DFT results

r2SCAN predicts that orthorhombic GaAu2RhBa8 (space group Cmmm, No. 65) has an interband contribution to ε2 at 3 eV of 4.0 and an interband contribution to ε2 at 5 eV of 3.6.

r2SCAN+U predicts that orthorhombic Ni2ZnTeO6 (space group Pnnm, No. 58) has a Pugh's ductility index (B/G) of 2.18, a vl of 6.63 km s⁻¹, a shear-wave speed cs of 3.54 km s⁻¹, a mean sound velocity vm of 3.95 km s⁻¹, a Debye temp. of 531 K and a κ_min of 1.6 W/(m·K).